First-principles data

monoclinic hafnium oxide [P2_1/c], substitutional B impurity at the O site (B_O), 4e site, 3 Hf + 1 O neighbors, mean distance 2.19 Å by DD-RSH-CAM (remark: a charge may not be stable) -> transition level above valence band (+1/0) 5.29 eV, transition level below conduction band (+1/0) 1.49 eV, transition level above valence band (0/-1) 5.31 eV, transition level below conduction band (0/-1) 1.48 eV